DFT results

Formula, Symmetry, Functional, Direct absorption onset at α = 10 μm⁻¹ [eV], α_dir(589 nm) [per μm]
C₁₄H₂₄N₆Rb₂, P-1, r²SCAN+rVV10 shifted to the HSE06 gap, 2.84, 1.8